Computed values

Pt2Ni (100) in I4/mmm, 5.4 Å slab / r2SCAN+SOC / work function φ: 5.13 eV
CaMgGa2Al in I-4m2, (100) surface, 8.5 Å film / DFT-r2SCAN / γ_surf: 1.02 J/m^2
V3Cr in P4/mmm / DFT-PBEsol / mean atomic volume: 12.4 Å³/atom
Ir3RhAl6 in P3m1 / HSE12s / density of states within about 0.4 eV of the Fermi energy: 0.405 states/eV per atom
CsHgAlF6 in P312, neutral hydrogen at an interstitial site (H_i), periodic cell with 27 atoms / DFT-r2SCAN / maximum atomic displacement in the host lattice: 1.151 Å
β-GaS in P6_3/mmc, zirconium at the gallium position (ZrGa), on 1 of 16 sublattice sites / r2SCAN+D3(BJ) / total spin magnetic moment of the cell: 1 μ_B / highest spin magnetic moment among all atomic sites: 0.398 μ_B
Ga6Al2As7Sb in Pmm2, sulfur at the arsenic position (SAs) (site 3 of 4), on 1 of 14 sublattice sites / r2SCAN+rVV10+SOC (remark: doubtful: it includes the strain energy of another functional's geometry) / energy of substitution: 0.44 eV
RbBeI3 in C2/m, neutral I vacancy (3-fold site), 30-atom cell / DFT-PBEsol (remark: doubtful) / calculated widest band gap in the vicinity of the Fermi level: 1.565 eV
RbK2PtO4 (100) in I-4m2, 15.8 Å slab / BEEF-vdW (remark: doubtful: it includes the strain energy of another functional's geometry) / γ_surf: 0.60 J/m^2
RuFeP4 (110) in P2/m, 4.9 Å slab / N12 (remark: doubtful) / work function φ: 4.38 eV
Zr2O (001) in P4_2/mnm, 9.8 Å slab / DFT (LDA) / work function φ: 3.55 eV
monoclinic In2Ge2O7, cobalt at the germanium position (CoGe), on 1 of 8 sublattice sites / DFT-PBEsol / total spin magnetic moment of the cell: 5 μ_B / highest spin magnetic moment among all atomic sites: 2.913 μ_B
Sc6Ga2N (111) in Fm-3m, 15.0 Å slab / SOGGA (remark: doubtful: it includes the strain energy of another functional's geometry) / γ_surf: 1.50 J/m^2
CrSeI in P2_1/m / vdW-DF-cx+U / highest spin magnetic moment among all atomic sites: 3.352 μ_B
MoRh2Al in P4/mmm, (110) surface, 7.9 Å film / r2SCAN+D3(BJ)+SOC / calculated bandgap: 0.00 eV
InGa3Se4 in Pmm2, antimony at the selenium position (SbSe) (site 2 of 4), on 1 of 16 sublattice sites / HSE06+D3(BJ) (remark: doubtful) / calculated widest band gap in the vicinity of the Fermi level: 0.983 eV / total spin magnetic moment of the cell: 0.000 μ_B / highest spin magnetic moment among all atomic sites: 0.000 μ_B